Calculated properties

KAuUSe₃ (Cmcm)
functional: r2SCAN+rVV10
site moments (Au): -0.04 μB
site moments (U): 2.04 μB

SnTaNbO6 (P-31c)
functional: r2SCAN
gap slope with pressure: -93.1 meV/GPa
computed gap slope with log volume: 7.96 eV
computed least direct gap slope with log volume: 7.66 eV
hydrostatic bulk modulus: 85.5 GPa

Sr2AuZn4Ga3 (P-4m2)
functional: r2SCAN
unscreened plasma energy of free electrons: 5.22 eV
least unscreened plasma energy over polarisations: 4.28 eV
lowest plasmon: 11.78 eV
plasmonic quality −ε1/ε2 at 633 nm: 0.34
sunlight absorbed by an opaque piece: 33 %
daylight through a 10 nm film: 24 %

Ba₅Pt₂Ag (I4/mcm)
functional: r2SCAN
plasma frequency: 1.78 eV
rms Fermi velocity: 2.73 ×10⁵ m/s
resistivity times mean free path: 45.6 ×10⁻¹⁶ Ω m²
lowest plasma frequency: 1.59 eV
highest plasma frequency: 2.11 eV
resistivity times mean free path along best axis: 33.4 ×10⁻¹⁶ Ω m²

La₅AgZn₄ (P4/mmm)
functional: r2SCAN
field gradient Vzz (Ag): -0.60 ×10²¹ V/m²
field gradient's asymmetry (Ag): 0.00

Hf3Ga2Sb (Pbcm)
functional: r2SCAN
volume: 19.1 Å³ per atom

KTl₂SbCl₆ (R3)
functional: r2SCAN+rVV10
distance to the next valence band: 0.59 eV

Sc₃Cu₄Sn₄ (Immm)
functional: r2SCAN
field gradient Vzz (Cu): -1.60 ×10²¹ V/m²
field gradient's asymmetry (Cu): 0.61
quadrupole coupling size (Cu): 8.51 MHz
highest NQR line (Cu): 4.51 MHz

Nb6Rh5Ir (Immm), 193Ir Mössbauer spectrum
functional: r2SCAN
isomer shift against Ir metal (Ir): 1.42 mm/s

Hf6NbZn5 (Immm)
functional: r2SCAN
mean interband ε2 from 800 to 2500 nm: 30

Hf5MoIn2 (I4/mmm)
functional: r2SCAN
plasma frequency: 2.69 eV
rms Fermi velocity: 3.03 ×10⁵ m/s
resistivity times mean free path: 22.3 ×10⁻¹⁶ Ω m²
lowest plasma frequency: 2.36 eV
highest plasma frequency: 2.83 eV
resistivity times mean free path along best axis: 20.4 ×10⁻¹⁶ Ω m²

LaCu₃Ga₂ (Cmmm)
functional: r2SCAN
remark: metallic, and in good metals electrons carry most of the heat
bulk over shear modulus: 2.01
longitudinal sound speed: 4.67 km/s
transverse sound speed: 2.55 km/s
mean sound speed: 2.85 km/s
Debye temperature: 332 K
minimum lattice thermal conductivity: 0.84 W/(m K)

Rh₂AuGa (P4/mmm)
functional: r2SCAN
electrons per atom (filled shells, Rh 4d): 8.4
band centre from the Fermi level (filled shells, Rh 4d): -2.17 eV
electrons per atom (filled shells, Au 5d): 9.7
band centre from the Fermi level (filled shells, Au 5d): -4.09 eV
electrons per atom (filled shells, Ga 4s): 1.0
band centre from the Fermi level (filled shells, Ga 4s): -7.45 eV

Ag₃TcBr₆Cl₂ (C2/m)
functional: r2SCAN+rVV10
field gradient Vzz (Tc): -0.17 ×10²¹ V/m²
field gradient's asymmetry (Tc): 0.28
quadrupole coupling size (Tc): 0.519 MHz
highest NQR line (Tc): 0.086 MHz
field gradient Vzz (Cl): -14.3 ×10²¹ V/m²
field gradient's asymmetry (Cl): 0.66

Zn₄MnTe₅ (I-4)
functional: r2SCAN+rVV10
shear modulus: 21.4 GPa
Young's modulus: 56.3 GPa
Poisson ratio: 0.31
density: 5.52 g/cm³
hydrostatic bulk modulus: 50.1 GPa
universal anisotropy index: 0.69

Hf₂Co₂PdAl₅ (P4/mbm)
functional: r2SCAN
reflectance (450 nm): 47 %
reflectance (550 nm): 56 %
reflectance (633 nm): 59 %
reflectance (650 nm): 60 %

Gd₂MoO₆ (I4₁/acd)
functional: r2SCAN
shear modulus: 49.2 GPa
Young's modulus: 130 GPa
Poisson ratio: 0.32
density: 7.00 g/cm³
hydrostatic bulk modulus: 119 GPa
universal anisotropy index: 0.41

PdInGa₅ (P4/mmm)
functional: r2SCAN
interband ε2 (3 eV): 7.0
interband ε2 (5 eV): 3.2

Cs₂TlTiBr₆ (P-1)
functional: HSE06
computed least direct gap: 2.61 eV
computed band gap with spin-orbit coupling: 2.52 eV

Ca3GaO (Pm-3m)
functional: r2SCAN
shear modulus: 42.4 GPa
Young's modulus: 102 GPa
Poisson ratio: 0.20
density: 3.15 g/cm³
hydrostatic bulk modulus: 56.4 GPa
universal anisotropy index: 0.18

Ba2Zn3 (Immm)
functional: r2SCAN
width of hyperbolic range: 0.00 eV
mean interband ε2 from 800 to 2500 nm: 32

calcite-type magnesium carbonate
functional: GW (G0W0@r2SCAN)
computed band gap: 9.14 eV

IrNb9S20 (P-1)
functional: r2SCAN+rVV10
states at the Fermi level: 0.31 per eV per atom

BaSr₃Pt₈ (R3m)
functional: r2SCAN
elastic constant (C11): 201 GPa
elastic constant (C12): 92.8 GPa
elastic constant (C13): 86.8 GPa
elastic constant (C33): 203 GPa
elastic constant (C44): 47.9 GPa
elastic constant (C14): -8.2 GPa

Mg₄Au₅Ge (P4/mmm)
functional: r2SCAN
remark: metallic, and in good metals electrons carry most of the heat
bulk over shear modulus: 3.76
longitudinal sound speed: 3.44 km/s
transverse sound speed: 1.52 km/s
mean sound speed: 1.72 km/s
Debye temperature: 197 K
minimum lattice thermal conductivity: 0.53 W/(m K)

SrCa₄Au₅ (P4/mmm)
functional: r2SCAN
electrons per atom (filled shells, Au 5d): 9.9
band centre from the Fermi level (filled shells, Au 5d): -4.72 eV

Cu₄Mg₂V₆O₂₁ (P1)
functional: r2SCAN+U
magnetic moment: 0.06 μB per atom

CsZnCmS3 (Cmcm)
functional: r2SCAN+rVV10 shifted to the HSE06 gap
refractive index at 589 nm (along a): 2.34
refractive index at 589 nm (along b): 2.20
refractive index at 589 nm (along c): 2.35

Sc₃Zn₂Al₂ (C2/m)
functional: r2SCAN
states at the Fermi level: 0.39 per eV per atom

BaAl2O4 (Pnma)
functional: r2SCAN
formation energy: -3.01 eV per atom
measured: BaAl2O4 (P63): formation enthalpy = -557.88 kcal/mol (298 K)

La₆Fe₉Al₄As (I4/mcm)
functional: r2SCAN
electrons per atom (filled shells, Al 3p): 2.4
band centre from the Fermi level (filled shells, Al 3p): -2.64 eV
electrons per atom (filled shells, As 4s): 1.6
band centre from the Fermi level (filled shells, As 4s): -10.74 eV
electrons per atom (filled shells, As 4p): 3.8
band centre from the Fermi level (filled shells, As 4p): -2.88 eV

Ca₄SbAs₂ (I-42d)
functional: r2SCAN+rVV10
colour CIELAB (L*): 58
colour CIELAB (a*): -5
colour CIELAB (b*): -15
colour CIELAB (C*): 16